Simulation summary

formula; system; functional; remark; Ir 4f7/2 core-level binding energy relative to EF (calibrated against one experimental peak) [eV]; Ir 4f7/2 chemical shift referenced to the substrate's own Ir 4f7/2 line [eV]; Ir 4f7/2 initial-state shift vs. the substrate line [eV]; final-state contribution to the Ir 4f7/2 core-level shift relative to the substrate peak [eV]
uncovered (111) face of iridium; "surface Ir atom (bonded to 9 Ir, and to O of the adsorbate; level with the adsorbate-free surface's top heavy atom; one of 2 alike) beside the adsorbed product of the step Cu(acac)2 → Cu(acac)* + acac*, coverage 0.98 × 10¹⁴ cm⁻²"; r2SCAN ΔSCF on r2SCAN+rVV10 geometries; "its lab check passed, but had no case like this; the product may have lower forms"; 60.65; -0.15; -0.18; 0.03